r²SCAN gives a neutral K vacancy in KAgCdS2 (P2/c) (30-atom cell, from the pure elements) a defect formation energy of 3.8 eV.
r²SCAN predicts that CaIrSn₃(100) (I4mm) (7.1 Å film) (remark: doubtful: the cells may differ in a second way, such as a distortion that only some of them made, so their differences needn't come from the stated change) has a surface energy of 0.7 J/m².
HSE gives Cs₂TiSb₂ (Ibam) a calculated widest gap near the Fermi level of 0.641 eV and a calculated gap between filled and empty levels of 0.641 eV.
GGA-PBEsol gives substitutional chromium on the nickel site (Cr_Ni) in CaF2-type NiSi₂ (1 in 16) (remark: doubtful) a density of states within about 0.4 eV of the Fermi level of 0.312 states/eV per atom.
HSE predicts that KLi2F3 (I4/mmm) has a lattice constant a of 3.780 Å, a lattice constant c of 9.771 Å, a density of 2.616 g/cm³, a mean distance to the nearest neighbour of 2.042 Å and a shortest distance between two atoms of 1.878 Å.
HSE predicts that tilasite (CaMgAsO₄F) has a calculated widest gap near the Fermi level of 6.327 eV and a calculated gap between filled and empty levels of 6.327 eV.
GGA-PBEsol gives the (100) surface of LaRhPdIn2 (P4/nmm) (9.1 Å film) a surface energy of 0.9 J/m².
HSE predicts that AgAu5 (P-1) has a density of states within about 0.4 eV of the Fermi level of 0.221 states/eV per atom.
HSE predicts that MgAgCu₂(100) (I4/mmm) (9.6 Å film) has a calculated band gap of 0.0 eV.
GGA-PBEsol predicts that Co₃Ni (Pm3̄m) (remark: doubtful) has a mean Fermi velocity of 2.935 10⁵ m/s.
r2SCAN+rVV10 predicts that a neutral cobalt-on-molybdenum antisite (Co_Mo) (14-fold site) in Mo₄Co₃ (Cmmm) (28-atom cell, Co-rich) has a defect formation energy of 0.1 eV.
r²SCAN gives Ca₂CdCuO₄ (Cmmm) an energy of mixing from CaCuO2 and CaCdO2 in the P4/mmm structure of -7.217 meV/atom.
HSE gives MgCd₂SSe₂(001) (Immm) (11.7 Å film) an ionization potential of 5.9 eV.
HSE gives Cs₄Sb₂O₅ (Cm) a hole mass (harmonic mean over directions) of 1.873 m_e.
GGA-PBEsol predicts that In₆Te₂SeS₁₂ (I4/m) has a volume of 25 Å³ per atom.
HSE predicts that Ag₂AlGaCl₂Br₆ (P1) has a mean distance to the nearest neighbour of 2.336 Å, a mean distance from Ga to its 4 nearest neighbours of 2.307 Å and a mean distance from Al to its 4 nearest neighbours of 2.272 Å.
HSE gives substitutional oxygen on the nitrogen site (O_N) in Ti₃CAsN (P3̄m1) (1 in 8) a density of states within about 0.4 eV of the Fermi level of 0.306 states/eV per atom.
BEEF-vdW predicts that In substituting for Bi in a sheet of Pd5BiSe2 (1 in 4) has a work function of 5.0 eV.
GGA-PBEsol predicts that Mg₄GaSn₅(110) (P4/mmm) (4.7 Å film) has a density of states within about 0.2 eV of the Fermi level of 0.493 states/eV per atom.
HSE12s predicts that the (110) surface of ZrTaIr2 (P4/mmm) (6.3 Å film) has a calculated band gap of 0.0 eV.
GGA-PBEsol predicts that the (10-11) surface of Rh4NiSi2 (R-3m) (10.3 Å film) has a calculated band gap of 0.0 eV.
HSE12 predicts that SrGaSiH(112̄0) (P3m1) (6.2 Å film) (remark: doubtful: it includes the strain energy of another functional's geometry) has a surface energy of 0.9 J/m².
PET-MAD-S 1.6 (machine-learned potential) predicts that a neutral magnesium-on-calcium antisite (Mg_Ca) (4-fold site) in Ca₄MgAg (P4/mmm) (24-atom cell, from the pure elements) has a defect formation energy of 0.1 eV.
WC gives NbCuSn(010) (Pnma) (7.8 Å film) (remark: doubtful: it includes the strain energy of another functional's geometry) a surface energy of 1.8 J/m².
HSE gives substitutional scandium on the tantalum site (Sc_Ta) (3-fold site) in Ta₃AlC₂ (P6₃/mmc) (1 in 24) a density of states within about 0.4 eV of the Fermi level of 0.199 states/eV per atom.
DFT-LDA gives a neutral fluorine vacancy defect (Vac_F) (next to 6 F and 3 Y) in YF₃ (P3̄c1) (24-atom cell, F-rich) a defect formation energy of 6.7 eV.
r²SCAN gives RhAl₂ (P6̄2m) a lattice constant a of 7.110 Å and a lattice constant c of 2.931 Å.
GGA-PBEsol predicts that K₂MgSnTe₄(100) (I4̄2m) (4.3 Å film) has an electron affinity of 3.8 eV.
r²SCAN gives substitutional chlorine on the tellurium site (Cl_Te) in rock-salt SnTe (1 in 16) a calculated gap between filled and empty levels of 0.000 eV.
r2SCAN+SOC predicts that Nb₂W₈Mo(001) (C2/m) (20.5 Å film) (remark: doubtful: it includes the strain energy of another functional's geometry) has a surface energy of 3.8 J/m².
HISS gives Sr₂CoWO₆(100) (I4/m) (5.5 Å film) (remark: not the ground state; doubtful: this k-mesh is coarse for a metal) an ionization potential of 7.0 eV.
HSE predicts that MoOBrCl₃ (P1) has a calculated band gap of 1.7 eV.